La8SnSb3Te4 in R-3m, neutral Sb-on-Te antisite (site 1 of 2), 32-atom cell by r2SCAN -> mean outward shift of the defect site's first shell of neighbours -0.050 Å, largest shift of a host atom 0.050 Å
Ga2Al2AsSb3 in Pm, neutral Ga vacancy (site 2 of 4), 32-atom cell by r2SCAN -> mean outward shift of the defect site's first shell of neighbours -0.220 Å, largest shift of a host atom 0.338 Å
Ta$_{4}$WCr intermetallic in P4/mmm, No. 123, neutral $\mathrm{V_{Ta}}$ center (next to 1 Cr, 9 Ta and 4 W), 24-atom cell by r2SCAN -> mean outward shift of the defect site's first shell of neighbours -0.034 Å, largest shift of a host atom 0.093 Å
AgGaBr2I2 in P1, neutral Ag-on-I antisite (site 2 of 2), 30-atom cell by HSE06 -> mean outward shift of the defect site's first shell of neighbours -0.689 Å, largest shift of a host atom 0.950 Å
Pt4Ag in R-3m, neutral Pt vacancy (next to 12 Pt), 35-atom cell by r2SCAN -> mean outward shift of the defect site's first shell of neighbours -0.068 Å, largest shift of a host atom 0.090 Å
ordered Ba$_{2}$Si$_{0.5}$Ge$_{0.5}$ in R-3m, No. 166, neutral $\mathrm{V_{Ba}}$ center (next to 3 Ge and 1 Si), 24-atom cell by r2SCAN -> mean outward shift of the defect site's first shell of neighbours 0.134 Å, largest shift of a host atom 0.315 Å
Mn3Fe3Ga2 in Pmmm, neutral Fe-on-Ga antisite, 32-atom cell by PBEsol (remark: doubtful) -> mean outward shift of the defect site's first shell of neighbours -0.033 Å, largest shift of a host atom 0.040 Å
SrAu6Ga4 in P-6m2, neutral Au vacancy (4-fold site), 33-atom cell by r2SCAN -> mean outward shift of the defect site's first shell of neighbours -0.490 Å, largest shift of a host atom 0.899 Å
Ca2Pd9Bi in P4/mmm, neutral Ca vacancy, 24-atom cell by r2SCAN -> mean outward shift of the defect site's first shell of neighbours -0.096 Å, largest shift of a host atom 0.218 Å
palladium copper selenide (Pd$_{5}$CuSe$_{8}$) in I-4m2, No. 119, neutral $\mathrm{V_{Pd}}$ center (4-fold site), 28-atom cell by r2SCAN -> mean outward shift of the defect site's first shell of neighbours 0.001 Å, largest shift of a host atom 0.024 Å
LaPt$_{2}$Ag$_{3}$ intermetallic in P6/mmm, No. 191, neutral $\mathrm{Ag_{Pt}}$ center, 36-atom cell by r2SCAN -> mean outward shift of the defect site's first shell of neighbours 0.021 Å, largest shift of a host atom 0.160 Å
Zr$_{2}$Cu$_{2}$Ga$_{3}$ intermetallic in P2$_{1}$/m, No. 11, neutral $\mathrm{V_{Ga}}$ center (3-fold site), 28-atom cell by r2SCAN -> mean outward shift of the defect site's first shell of neighbours -0.747 Å, largest shift of a host atom 1.151 Å